Calculated properties

Calculations on a neutral Zn vacancy (site 3 of 3) in Zr4NbZn5 (space group P4/mmm) (40-atom cell) with DFT (PBEsol) yield a density of states within about 0.4 eV of the Fermi level of 0.709 states/eV per atom.
With DFT (r2SCAN), we obtain for NbAu (space group Cmme) a density of states within about 0.4 eV of the Fermi level of 0.609 states/eV per atom.
Calculations on a neutral Pd vacancy (site 3 of 5) in Pd7Ag5 (space group Pmm2) (36-atom cell) with hybrid DFT (HSE06) yield a density of states within about 0.4 eV of the Fermi level of 0.496 states/eV per atom.
With r²SCAN+SOC, we obtain for a P_C center (site 2 of 8) in Ta5Ti3C8 (space group R3m) (dopant: P, 12.5%) a density of states within about 0.4 eV of the Fermi level of 0.346 states/eV per atom.
With DFT (PBEsol), we obtain for Pt2Fe2NiSi2 (space group Cm) a density of states within about 0.4 eV of the Fermi level of 0.774 states/eV per atom, a spin polarisation near the Fermi level of -46.15 %, a shear modulus (Hill average) of 70.44 GPa, a Young's modulus (Hill average) of 190.1 GPa, a highest zone-centre vibration of the computed cell of 361.3 cm⁻¹ and a largest spin moment on one atom of 2.345 μB.
Calculations on Zr2Ru3NiSi3 (space group Amm2) with hybrid DFT (HSE06) yield a density of states within about 0.4 eV of the Fermi level of 0.412 states/eV per atom.
With MS-B86bl, we obtain for Sc4InC2S (space group P-6m2) a density of states within about 0.4 eV of the Fermi level of 0.291 states/eV per atom.
With SOGGA, we obtain for a neutral Vac_Zn center in MnNi2Zn (space group Fm-3m) (calculated in a cell of 32 atoms) a density of states within about 0.4 eV of the Fermi level of 0.585 states/eV per atom, a spin polarisation near the Fermi level of -17.39 %, a net spin moment of the cell of 35.59 μB and a largest spin moment on one atom of 3.423 μB.